Computed values

[r2SCAN+rVV10] (10-12) AgScSe2 surface (P-3m1): VBM depth below vacuum = 5.71 eV
[r2SCAN+rVV10] (001) HfSn2F8 surface (C2/m): VBM depth below vacuum = 6.39 eV
[r2SCAN+rVV10] SmInS3 (Pmc21), (010) surface (remark: 4f levels left out): VBM depth below vacuum = 6.73 eV
[r2SCAN] (100) CaTeO3 surface (P21): VBM depth below vacuum = 6.02 eV
[r2SCAN+rVV10] (112) CaCuO2 surface (P4/mmm): VBM depth below vacuum = 4.78 eV
[r2SCAN] (11-20) ordered Cd0.8Zn0.2Te surface (R3m): VBM depth below vacuum = 5.52 eV
[r2SCAN] BaMg2O3 (Cmc21), (010) surface: VBM depth below vacuum = 4.29 eV
[r2SCAN] (100) sulvanite-type Cu3TaTe4 surface: VBM depth below vacuum = 4.53 eV
[r2SCAN] Ag2SiS3 (Cmc21), (100) surface: VBM depth below vacuum = 6.00 eV
[r2SCAN+rVV10] Bi3SbTe6 (P21/m), (10-2) surface: VBM depth below vacuum = 5.09 eV
[r2SCAN+rVV10] (100) spinel Lu2MgSe4 surface: VBM depth below vacuum = 5.81 eV
[r2SCAN+rVV10] Ir2SbO6 (C2/m), (001) surface: VBM depth below vacuum = 4.82 eV
[r2SCAN] (10-4) SrZnAs2O7 surface (P21/c): VBM depth below vacuum = 7.54 eV
[r2SCAN+rVV10] P4O3S6 (P21/m), (001) surface: VBM depth below vacuum = 7.04 eV
[r2SCAN] (010) Sn4OF6 surface (P212121): VBM depth below vacuum = 5.77 eV
[r2SCAN+rVV10] PbSnTe2 (R-3m), (10-14) surface: VBM depth below vacuum = 4.44 eV
[r2SCAN] BaTeS3 (Pnma), (011) surface: VBM depth below vacuum = 5.07 eV
[r2SCAN] SrGa2S4 (Cccm), (011) surface: VBM depth below vacuum = 6.65 eV
[r2SCAN] (100) YSbSe3 surface (Pnma): VBM depth below vacuum = 5.73 eV
[r2SCAN] (11-22) HfSbH surface (P-6m2): VBM depth below vacuum = 4.33 eV
[r2SCAN] (010) ordered Mg0.2Zn0.8O surface (Cmc21): VBM depth below vacuum = 5.85 eV
[r2SCAN+U+rVV10] (001) alpha-Cu3V2O8 surface (P-1): VBM depth below vacuum = 7.27 eV
[r2SCAN] YSc3O6 (Ia-3), (111) surface: VBM depth below vacuum = 6.08 eV
[r2SCAN+rVV10] NaIn3As2Se2 (P-4m2), (001) surface: VBM depth below vacuum = 3.33 eV